Computed values

bilayer of GaSe-type Ga2SeTe (Se-Ga-Ga-Te from the bottom) on GaSe-type Ga2SeTe (Te-Ga-Ga-Se from the bottom) sliding from AbbA BaaB to AbbA CbbC stacking, bottom-up stacking notation, uppercase anions by r²SCAN+rVV10 (remark: not checked against measurements; the shear stress is rough) -> peak interlayer shear stress (out of AbbA CbbC stacking) 351 MPa
an antiparallel bilayer of SnS2 sliding from AbC AcB to AbC BaC stacking, under a vertical pressure of 1 GPa, sites lettered from the bottom, anions in capitals by optB86b-vdW (remark: not checked against measurements) -> peak interlayer shear stress τ_max 591 MPa
bilayer of α-In2Se3-type Ga2S3 (fourfold side down) sliding from AbBcA BcCaB to AbBcA CaAbC stacking, bottom-up stacking notation, uppercase anions by optB86b-vdW (remark: not checked against measurements) -> peak interlayer shear stress (out of AbBcA BcCaB stacking) 361 MPa
bilayer of WSiGeN4 (N-Si-N-W-N-Ge-N from the bottom) on WSi2N4 sliding from AbBcBbA BcCaCcB to AbBcBbA CaAbAaC stacking, stacking listed bottom to top, anions in uppercase, layers strained to a common in-plane lattice constant by DFT-LDA (remark: not checked against measurements) -> peak interlayer shear stress (out of AbBcBbA BcCaCcB stacking) 446 MPa
a parallel bilayer of MoS2 sliding from AbA BcB to AbA CaC stacking, at +2% biaxial strain, sites lettered from the bottom, anions in capitals by optB86b-vdW (remark: not checked against measurements) -> peak interlayer shear stress τ_max 507 MPa